Simulation summary

| Compound | Symmetry | Theory | Elastic constant C44 [GPa] | Poisson's ratio from the Hill-averaged bulk and shear moduli | Polycrystalline longitudinal elastic wave velocity v_l [km/s] | Isotropic aggregate V_S [km/s] | Debye temperature (elastic) [K] |
|---|---|---|---|---|---|---|---|
| MnZnTe2 | P-6m2 | MACE-MPA-0 (machine-learned potential) | 12.40 | 0.384 | 3.167 | 1.376 | 149.2 |